According to r2SCAN+D3(BJ), hexagonal ordered In0.5Ga0.5S0.5Se0.5 (P63mc, #186) (+0.75% [1-100]/[0001] shear strain) (remark: without LO-TO splitting) has a highest Γ-point phonon frequency of 312 1/cm.
At the DFT-r2SCAN level, tetragonal NaNbRb2Se4 (I-42m, #121) (remark: without LO-TO splitting) shows a highest Γ-point phonon frequency of 309 1/cm.